* ordered VS1.5Se0.5 in P3m1, in the Sn2S3Se lattice: PBE+D3(BJ) mean density of states in a window of roughly ±0.4 eV centred on EF 1.007 states/eV per atom, spin polarization near the Fermi level 84.07 %, largest on-site spin moment 1.383 μ_B
* Hg5S4Se in Cm: Stillinger-Weber (force field) B0 65 GPa
* RuTi in Pm-3m, in the RuAl lattice: PBE (remark: without LO-TO splitting) highest Γ-point phonon frequency 260 1/cm
* ZrTiTa2Si2 in Amm2: SCAN mean density of states in a window of roughly ±0.2 eV centred on EF 0.788 states/eV per atom